Q: What does ωB97X-D3(BJ) give for gaseous ZrF(OH)3⁺ (doublet, cation of: fluorotrihydroxozirconium)?
A: The charge on the Zr atom from Hirshfeld population analysis (HPA) is 1.18 e, the charge on the F atom from Hirshfeld population analysis (HPA) is -0.22 e, the least positive Hirshfeld partial charge on a hydroxide ligand is -0.10 e, the highest charge on one hydroxyl ligand from Hirshfeld population analysis is 0.08 e, the Hirshfeld atomic spin population of zirconium is -0.03 and the Hirshfeld atomic spin population of fluorine is 0.00.

Q: What does HSE06 ΔSCF on r2SCAN+rVV10 geometries give for a Ti atom (bonded to 4 O, and to 2 Si of the surface) of intact adsorbed Ti(OMe)4 on bare Si(100), with buckled dimers (p(2×2)) (coverage 0.85 per nm²) (remark: not checked against measurements; less sure, as electrons probably drifted into a level that the hole pulls down; less sure for a transition metal in a compound)?
A: The core-level Ti 2p3/2 binding-energy shift (relative to Ti bonded to 4 O in gaseous Ti(OMe)4) is -0.95 eV.

Task: estimate the r2SCAN meta-GGA result for near-interface N vacancy in Si₄O₅N₂/Si(001) (4.1 Å into the amorphous Si4O5N2 from interface 1, at a site bonded to 3 Si) (remark: one site in one model; the defect moves or rebonds away from this site; includes a wider rearrangement of the stack; the same calculation in HSE06 missed its lab check).
Answer: effective Hubbard correlation energy U of the defect at charge 0 0.02 eV

Q: What does r2SCAN meta-GGA give for an O atom (bonded to 3 In and 1 Ga at 1.88 to 2.28 Å) in non-crystalline In–Ga–Zn oxide with [In]:[Ga]:[Zn] = 3:1:2 (defect-free, quenched sample 1) (remark: such values missed their lab check; a learned potential made the glass)?
A: The ¹⁷O quadrupolar coupling constant C_Q is -2.95 MHz and the asymmetry η_Q of the quadrupole coupling tensor is 0.88.